gaseous Sn(allyl)Me3, name: (allyl)trimethyltin
functional: G0W0@ωB97X-D3(BJ)//ωB97X-D3(BJ)
remark: not checked against measurements
binding energy of occupied level 14 (counted from the highest, with levels of like energy grouped): 22.4 eV
binding energy of occupied level 15 (counted from the highest, with levels of like energy grouped): 24.6 eV

gaseous SbCl2(NiPr2), name: dichloro(diisopropylamido)antimony
functional: G0W0@ωB97X-D3(BJ)//ωB97X-D3(BJ)
remark: not checked against measurements
binding energy of occupied level 14 (counted from the highest, with levels of like energy grouped): 15.2 eV
binding energy of occupied level 15 (counted from the highest, with levels of like energy grouped): 15.7 eV
binding energy of occupied level 16 (counted from the highest, with levels of like energy grouped): 16.6 eV
binding energy of occupied level 17 (counted from the highest, with levels of like energy grouped): 17.4 eV
binding energy of occupied level 18 (counted from the highest, with levels of like energy grouped): 19.1 eV
binding energy of occupied level 19 (counted from the highest, with levels of like energy grouped): 20.2 eV

gaseous InCl2(hmds), name: (bis(trimethylsilyl)amido)dichloroindium
functional: G0W0@ωB97X-D3(BJ)//ωB97X-D3(BJ)
remark: not checked against measurements
binding energy of occupied level 14 (counted from the highest, with levels of like energy grouped): 15.6 eV
binding energy of occupied level 15 (counted from the highest, with levels of like energy grouped): 16.8 eV
binding energy of occupied level 16 (counted from the highest, with levels of like energy grouped): 22.3 eV
binding energy of occupied level 17 (counted from the highest, with levels of like energy grouped): 22.7 eV
binding energy of occupied level 18 (counted from the highest, with levels of like energy grouped): 23.2 eV
binding energy of occupied level 19 (counted from the highest, with levels of like energy grouped): 23.8 eV

gaseous Ga(NEt2), name: (diethylamido)gallium
functional: G0W0@ωB97X-D3(BJ)//ωB97X-D3(BJ)
remark: not checked against measurements
binding energy of occupied level 14 (counted from the highest, with levels of like energy grouped): 24.8 eV
binding energy of occupied level 15 (counted from the highest, with levels of like energy grouped): 25.0 eV
binding energy of occupied level 16 (counted from the highest, with levels of like energy grouped): 25.4 eV
binding energy of occupied level 17 (counted from the highest, with levels of like energy grouped): 27.3 eV

gaseous InMe2(NHtBu), name: (tert-butylamido)dimethylindium
functional: G0W0@ωB97X-D3(BJ)//ωB97X-D3(BJ)
remark: not checked against measurements
binding energy of occupied level 14 (counted from the highest, with levels of like energy grouped): 22.9 eV
binding energy of occupied level 15 (counted from the highest, with levels of like energy grouped): 23.7 eV
binding energy of occupied level 16 (counted from the highest, with levels of like energy grouped): 23.8 eV
binding energy of occupied level 17 (counted from the highest, with levels of like energy grouped): 24.1 eV
binding energy of occupied level 18 (counted from the highest, with levels of like energy grouped): 26.8 eV

gaseous Zn(NEt2)2, name: bis(diethylamido)zinc
functional: G0W0@ωB97X-D3(BJ)//ωB97X-D3(BJ)
remark: not checked against measurements
binding energy of occupied level 14 (counted from the highest, with levels of like energy grouped): 15.3 eV
binding energy of occupied level 15 (counted from the highest, with levels of like energy grouped): 15.9 eV
binding energy of occupied level 16 (counted from the highest, with levels of like energy grouped): 16.4 eV
binding energy of occupied level 17 (counted from the highest, with levels of like energy grouped): 16.5 eV
binding energy of occupied level 18 (counted from the highest, with levels of like energy grouped): 16.6 eV
binding energy of occupied level 19 (counted from the highest, with levels of like energy grouped): 19.0 eV

gaseous SbCl2(NHMe), name: dichloro(methylamido)antimony
functional: G0W0@ωB97X-D3(BJ)//ωB97X-D3(BJ)
remark: not checked against measurements
binding energy of occupied level 14 (counted from the highest, with levels of like energy grouped): 25.1 eV
binding energy of occupied level 15 (counted from the highest, with levels of like energy grouped): 27.6 eV

gaseous SeMe(NHtBu), name: (tert-butylamido)(methyl)selenium
functional: G0W0@ωB97X-D3(BJ)//ωB97X-D3(BJ)
remark: not checked against measurements
binding energy of occupied level 14 (counted from the highest, with levels of like energy grouped): 22.4 eV
binding energy of occupied level 15 (counted from the highest, with levels of like energy grouped): 23.3 eV
binding energy of occupied level 16 (counted from the highest, with levels of like energy grouped): 24.7 eV
binding energy of occupied level 17 (counted from the highest, with levels of like energy grouped): 27.8 eV

gaseous InPhCl2, name: dichloro(phenyl)indium
functional: G0W0@ωB97X-D3(BJ)//ωB97X-D3(BJ)
remark: not checked against measurements
binding energy of occupied level 14 (counted from the highest, with levels of like energy grouped): 17.7 eV
binding energy of occupied level 15 (counted from the highest, with levels of like energy grouped): 19.9 eV
binding energy of occupied level 16 (counted from the highest, with levels of like energy grouped): 23.6 eV
binding energy of occupied level 17 (counted from the highest, with levels of like energy grouped): 23.7 eV
binding energy of occupied level 18 (counted from the highest, with levels of like energy grouped): 24.0 eV
binding energy of occupied level 19 (counted from the highest, with levels of like energy grouped): 24.2 eV

gaseous Mg(NH2)(NEt2), name: amido(diethylamido)magnesium
functional: G0W0@ωB97X-D3(BJ)//ωB97X-D3(BJ)
remark: not checked against measurements
binding energy of occupied level 14 (counted from the highest, with levels of like energy grouped): 15.9 eV
binding energy of occupied level 15 (counted from the highest, with levels of like energy grouped): 18.9 eV
binding energy of occupied level 16 (counted from the highest, with levels of like energy grouped): 20.1 eV
binding energy of occupied level 17 (counted from the highest, with levels of like energy grouped): 22.7 eV
binding energy of occupied level 18 (counted from the highest, with levels of like energy grouped): 24.4 eV
binding energy of occupied level 19 (counted from the highest, with levels of like energy grouped): 24.9 eV

gaseous AlH2(OtBu), name: (tert-butoxo)dihydridoaluminium
functional: G0W0@ωB97X-D3(BJ)//ωB97X-D3(BJ)
remark: not checked against measurements
binding energy of occupied level 14 (counted from the highest, with levels of like energy grouped): 30.3 eV